Simulation summary

AuCuSn8 in #21, -2% uniaxial deformation along [100]
functional: DFT-PBEsol
a: 6.307 angstrom
cell length b: 11.82 angstrom
lattice parameter c: 6.431 angstrom
calculated density: 8.380 g/cm³
mean nearest-neighbour distance: 2.772 angstrom
shortest Au–neighbor distance in the first coordination shell: 2.857 angstrom

CdIn2GeO6 in #187, at 7.5 GPa
functional: DFT-r2SCAN
a: 3.463 angstrom
lattice parameter c: 12.01 angstrom
calculated density: 6.799 g/cm³
mean nearest-neighbour distance: 1.970 angstrom
shortest Cd–neighbor distance in the first coordination shell: 2.000 angstrom
longest Cd–X distance (X = first-shell neighbor): 2.000 angstrom

ScInO3 in #194
functional: DFT-PBE
a: 3.466 angstrom
lattice parameter c: 12.72 angstrom
calculated density: 5.214 g/cm³
mean nearest-neighbour distance: 2.106 angstrom

Ba3TaTi2O9 in #123
functional: DFT-PBE
a: 4.057 angstrom
lattice parameter c: 12.25 angstrom
calculated density: 6.861 g/cm³
mean nearest-neighbour distance: 2.167 angstrom